Calculated properties

According to r2SCAN+U+rVV10, I6Mg2Ni (P-31m, trigonal) has a hole eff. mass (ab plane) of 1.2 m₀ and a mh* (∥ c) of 3.7 m₀.
At the DFT (r2SCAN) level, GeMgY (Pnma, orthorhombic) shows an yttrium 4d occupation number per atom of 2.3, an Y 4d-band center vs. EF (occupied states) of -2.05 eV, a germanium 4s occupation number per atom of 1.5, a Ge 4s-band center vs. EF (occupied states) of -8.92 eV, a germanium 4p occupation number per atom of 3.7 and a Ge 4p-band center vs. EF (occupied states) of -2.64 eV.
According to DFT (r2SCAN), Cu4CdZnSn2S8 (P-42m) has a hole eff. mass (ab plane) of 0.79 m₀ and a mh* (∥ c) of 0.95 m₀.
At the DFT (r2SCAN) level, RhPd15Bi4 (P4/mmm) shows a computed SOC-corrected band gap of 0.00 eV.
At the r2SCAN+U level, Cr(SO4)F (P-1) shows a K0 of 61 GPa.
At the r2SCAN+rVV10 level, AsOSe2Y (P4/nmm, tetragonal) shows an energy separation ΔE to the next valence band of 0.00 eV.
According to r2SCAN+rVV10, AsCs4K2Sb (P-6m2, hexagonal) has a mean Bader atomic volume of cesium of 44.1 Å³, a mean Bader atomic volume of potassium of 26.9 Å³, a mean Bader atomic volume of antimony of 69.7 Å³ and a mean Bader atomic volume of arsenic of 62.0 Å³.
At the DFT (r2SCAN) level, Cs2H4Hg2Pd (I4/mmm, tetragonal) shows a me* (∥ ab) of 0.73 m₀ and an electron effective mass along c of 0.056 m₀.
According to r2SCAN+rVV10, AgRbTe3U (Cmcm, orthorhombic) has a density of states effective mass for electrons of 3.5 m₀, an effective density of states in the conduction band at 300 K of 1.6e+20 per cm³, an energy separation to the next conduction band of the same spin of 0.13 eV, a hole effective mass mp* of 3.8 m₀, a hole DOS mass mdh of 6.7 m₀ and an effective density of states for holes at T = 300 K of 4.4e+20 per cm³.
At the DFT (r2SCAN) level, Al2Mn (Cmmm, orthorhombic) shows a volume of 14 Å³/atom.
According to DFT (r2SCAN), Rh4SnGe3 (Pm) has a ρλ figure of merit along the worst transport axis of 31.7 ×10⁻¹⁶ Ω m².
According to DFT (r2SCAN), Nb8RhTa2 (C2/m, monoclinic) has a spectral reflectance R(λ) at 450 nm of 57 %, a spectral reflectance R(λ) at 550 nm of 62 %, a spectral reflectance R(λ) at 633 nm of 67 % and a spectral reflectance R(λ) at 650 nm of 68 %.
According to DFT (r2SCAN), ordered Mg0.625Zn0.375 (P6_3/mcm, hexagonal) has a ρλ figure of merit along the worst transport axis of 19.3 ×10⁻¹⁶ Ω m².
At the hybrid DFT (HSE06) level, CoCu2LaO7Ra2 (Pmmm, orthorhombic) shows a computed energy gap of 1.6 eV.
At the r2SCAN shifted to the HSE06 gap level, PtGeSe (Pca21) shows a static refractive index n(0) of 4.21, an electronic part of the relative permittivity (εel) of 17.7, a 589 nm refractive index of 5.26, a Δn (long-wavelength limit) of 0.021, a 589 nm birefringence of 0.280 and a direct absorption edge (α = 1 μm⁻¹) of 1.49 eV.
At the DFT (r2SCAN) level, Al6Fe (Cmcm, orthorhombic) (remark: metallic, and in good metals electrons carry most of the heat) shows a κel at 300 K from the Wiedemann–Franz relation of 18 W m⁻¹ K⁻¹, a B/G ratio of 1.77, a vl of 7.68 km/s, a shear-wave speed cs of 4.36 km/s, a mean sound velocity vm of 4.84 km/s, a Debye temp. of 589 K and a minimum lattice thermal conductivity of 1.5 W m⁻¹ K⁻¹.